Computed values

| crystal | space group | system | theory | remark | result |
|---|---|---|---|---|---|
| amorphous In-Ga-Zn oxide (In:Ga:Zn = 2:3:1) | - | O atom (of a hydroxyl; neighbours Zn at 1.96 Å (which has 4 O), Zn at 2.13 Å (5 O); H at 0.970 Å; 0.97 Å from the defect) at interstitial H (charge -1; as a hydroxyl; nearest metals Zn at 2.3 Å, Zn at 2.4 Å, Ga at 2.5 Å, Ga at 2.6 Å and Zn at 2.7 Å) | r2SCAN ΔSCF | a learned potential made the glass; metals trap two of the electrons, and in HSE06 such forms are almost never as stable as charge +1; without the cell's charged background, about 0.2 eV higher per unit of positive charge | O 1s BE shift vs. mean O BE of the defect-free film 0.32 eV |
| C | Fd-3m | Pd on C's site, net spin 0 μB at charge +2 and 1 μB at charge +1 | DD-r2SCAN | such values missed their lab check | 0 K emission peak width (FWHM) for capture of a CBM electron by the +2 charge state 0.23 eV; PL FWHM (0 K, hole capture, initial charge +1) 0.23 eV |
| [Si(C9H6NO)(OH)4]⁻ anion in water | - | trigonal bipyramidal, singlet, ligand bound by 1 phenolic O; ligand, in any protonation state: 8-hydroxyquinolinate | ωB97M-V/SMD//B3LYP-D4 with no outer waters | - | energy of the highest occupied molecular orbital -7.724 eV; ε_LUMO (orbital may be diffuse) 0.576 eV; continuum solvation free energy ΔG_solv -272.6 kJ mol⁻¹; electric dipole moment with respect to the center of mass 10.34 D |
| Si–N bond cleavage by aqueous H2PO4⁻ in the silicon nitride cluster model Si(NH2)(OH)2-NHSiH3 | - | associative pathway, 3 additional explicit waters, etchant concentration 1 mol/L | ωB97M-V/SMD//B3LYP-D4 | this method missed its lab check; the change with temperature is unreliable; probably overstates the barrier, as another protonated group would leave first; ωB97M-V's Si-N barriers are far below those from measured etch rates | Gibbs free energy of activation ΔG‡ at 80 °C for the greatest climb from the reactants or any previously reached minimum 39.4 kJ mol⁻¹; log10(k_Eyring/s⁻¹) per bond at 80 °C with 1 mol/L etchant 7.0; Gibbs free energy of activation ΔG‡ at 160 °C for the greatest climb from the reactants or any previously reached minimum 50.6 kJ mol⁻¹; log10(k_Eyring/s⁻¹) per bond at 160 °C with 1 mol/L etchant 6.9 |
| amorphous SiO2 film on amorphous InGaZnO4 | - | In atom (bonded to 5 O at 2.04 to 2.37 Å; 2.9 Å from the defect's centre; 2.2 Å into the amorphous InGaZnO4 from the interface) at a Ga vacancy with added H (charge 0; 2.8 Å into the amorphous InGaZnO4 from the interface) in a stack | HSE06 | one small model of the interface; includes a wider rearrangement of the stack | ground-state IAO charge of In 1.21 e |
| HI adsorbate on Rh(111) with a preadsorbed Me-amd density of 2.5 nm⁻² | - | 1.57 nm² cell, Me-amd: N,N'-dimethylacetamidinate | RPBE//rev-vdW-DF2 | the same calculation in rev-vdW-DF2 missed its lab check on clean surfaces; an adsorbed state may be short-lived; the clean surface's cell may differ in width | adsorption energy difference from the bare surface (positive if weaker) 0.41 eV |
| zircon-type hafnium silicate | - | Gd dopant on a Hf site | r2SCAN with HSE06 band edges + a polaron self-interaction correction | such peaks were too low in GaN; this method missed its lab check on levels | PL peak position for radiative electron capture by the 0 charge state 5.32 eV |
| amorphous gallium zinc oxide with an atomic Ga:Zn ratio of 1:2 | - | O atom (bonded to 2 Ga and 2 Zn at 1.83 to 2.43 Å), no defects, quench #6 | LAK on r2SCAN geometries | such values missed their lab check; a learned potential made the glass | ¹⁷O quadrupole coupling constant (C_Q) 4.81 MHz |
| the transition state of the gas-phase protolysis NbCl4F + HF → NbCl3F2 + HCl | - | singlet path | ωB97X-D3(BJ) | - | breaking Nb–Cl bond length 2.60 Å; Mayer bond order for the Nb-Cl bond being cleaved 0.59; breaking H–F bond length 1.20 Å; Mayer bond order for the H-F bond being cleaved 0.38; Nb···F separation in the nascent bond 2.09 Å; Mayer bond order (MBO) of the Nb–F bond being formed 0.49 |
| reaction AlH(N(CH3)2)* → AlH* + N(CH3)2* on Al/Cu-terminated η2-CuAl(001) (axes b < c < a) | - | - | r2SCAN+rVV10//rev-vdW-DF2 | this method puts whole depositions too far uphill | reaction energy E_rxn, non-interacting separate adsorbates 0.50 eV |
| m-hafnium oxide | - | Ti–Ca complex (Ti_Hf–Ca_Hf), charge -2, atom: Ca with 7 O at 2.20 to 2.42 Å, part of the defect | r2SCAN ΔSCF | such values missed their lab check, which had only other elements | Ca 2p binding energy minus that of calcium substituting for hafnium in charge state -2 0.25 eV; initial-state contribution to the Ca 2p core-level shift relative to substitutional Ca on the Hf site in charge state -2 0.26 eV; core-hole screening contribution to the Ca 2p binding-energy shift with respect to substitutional Ca_Hf with charge -2 -0.01 eV |
| Al(111) (clean surface) | - | ordered monolayer of the thiol C10H5F17S (R-SH → RS* + ½ H2, R = 1H,1H,2H,2H-perfluorodecyl), 1-molecule cell, 3.63 molecules/nm² | r2SCAN+rVV10 on rev-vdW-DF2 geometries | not checked against measurements | substrate workfunction (WF) before SAM deposition 4.17 eV |